Cu2MgSiSeS3 (No. 8) by DFT-r2SCAN => Cu 3d PDOS per atom integrated over occupied states 9.8, Cu 3d-band center vs. VBM (occupied states) -1.68 eV, Si 3p PDOS per atom integrated over occupied states 2.2, Se 4p PDOS per atom integrated over occupied states 4.9, Se 4p-band center vs. VBM (occupied states) -3.51 eV, S 3p PDOS per atom integrated over occupied states 4.9
LaRhSi3 (No. 107) by DFT-r2SCAN => elastic stiffness constant C11 203 GPa, elastic stiffness constant C12 73.6 GPa, elastic stiffness constant C13 81.5 GPa, elastic stiffness constant C33 216 GPa, elastic stiffness constant C44 70.9 GPa, elastic stiffness constant C66 59.4 GPa
Fe2Ru2Ir5 (No. 12), 193Ir Mössbauer parameters by DFT-r2SCAN => average isomer shift relative to Ir metal 0.50 mm/s
ZnAl (No. 129) by DFT-r2SCAN => formation energy per atom 0.02 eV atom⁻¹
tetragonal AgTaO3 by DFT-r2SCAN => mean Bader charge on silver atoms 0.72 e, mean Bader charge on tantalum atoms 3.06 e, mean Bader charge on oxygen atoms -1.26 e
CaLa5 (P-62m) by DFT-r2SCAN => volume 38.7 A^3/atom
PbGaBrCl4 (No. 12) by r2SCAN shifted to the HSE06 gap + SOC => direct absorption onset at α = 1 μm⁻¹ 4.03 eV, computed absorption onset relative to the band gap 0.04 eV, direct absorption onset at α = 10 μm⁻¹ 4.23 eV, 589 nm absorption coefficient due to k-conserving transitions 0.00 per μm, ideal solar cell efficiency η (thickness L = 0.5 μm, direct absorption) 0.0 %
LaNiPt2 (No. 166) by DFT-r2SCAN => formation energy per atom -0.85 eV atom⁻¹
La8GeSb5 (No. 82) by r2SCAN+rVV10 => total DOS at the Fermi energy calculated with SOC 1.09 per eV per atom
Hf4SnC3 (No. 194) by DFT-r2SCAN => real dielectric function ε_1(633 nm) 1.2, absorptive part ε_2 of the complex permittivity for 633 nm light 20
FeCuSb6 (No. 12) by DFT-r2SCAN => average iron spin moment with its induced spin polarisation included 0.56 μB
Pd2HfF8 (No. 12) by DFT-r2SCAN => mean Bader charge on palladium atoms 1.37 e, mean Bader charge on hafnium atoms 2.92 e, mean Bader charge on fluorine atoms -0.71 e
Sc2Cu2Ge3 (Cmcm) by DFT-r2SCAN => imaginary dielectric function ε_2 (interband only) at 0.5 eV 37, imaginary dielectric function ε_2 (interband only) at 0.75 eV 29, imaginary dielectric function ε_2 (interband only) at 1 eV 25, imaginary dielectric function ε_2 (interband only) at 1.25 eV 25, imaginary dielectric function ε_2 (interband only) at 1.5 eV 26, imaginary dielectric function ε_2 (interband only) at 2 eV 22
Zr2Zn2C (R-3m) by DFT-r2SCAN => Zr 4d PDOS per atom integrated over occupied states 3.1, centroid of the occupied Zr 4d PDOS (E_F = 0) -2.50 eV, Zn 3d PDOS per atom integrated over occupied states 10, centroid of the occupied Zn 3d PDOS (E_F = 0) -7.63 eV, C 2p PDOS per atom integrated over occupied states 3.2, centroid of the occupied C 2p PDOS (E_F = 0) -3.35 eV
Ca2SnN2 (Cmce) by DFT-r2SCAN => imaginary dielectric function ε_2 (interband only) at 3 eV 5.6, imaginary dielectric function ε_2 (interband only) at 5 eV 6.6
Rb3K3CaBr8 (No. 166) by r2SCAN+rVV10 => ⟨V_Bader⟩(Rb) 29.0 Å3, ⟨V_Bader⟩(K) 22.2 Å3, ⟨V_Bader⟩(Ca) 13.9 Å3, ⟨V_Bader⟩(Br) 45.5 Å3